Simulation summary

hexagonal lanthana (space group P$\bar{3}$m1), complex of F at the O position and N at the O position, charge -1, spin 1/2, on the O site with 6 La at a mean 2.73 Å and the O site with 4 La at a mean 2.39 Å, about Cs symmetry, nucleus: La with 1 N at 2.33 Å, 5 O at 2.35 to 2.89 Å and 1 F at 2.82 Å, 3.73 Å from the atom with the most spin, mean of 2 alike
functional: DFT-HSE06
remark: hardly checked against measurements for such a metal; this charge is never the stable one; the defect's images may have set the spin's place; the orbital term is left out, and may be large; the isotropic part lacks core polarization
isotropic ¹³⁹La hyperfine coupling a: -13.3 MHz
axial ¹³⁹La hyperfine coupling b (A∥ = a + 2b): 1.88 MHz